DFT results

Formula, Space group, Case, Functional, Directionally averaged tensile surface stress [N/m]
cubic InMn₃C, Pm3̄m, "(110) facet, half a layer of Mn termination above MnInC", DFT (r2SCAN), 1.1
orthorhombic GaZr₃C, Cmcm, "(010) facet, half a layer of Ga termination above 2 Zr", DFT (r2SCAN), 1.8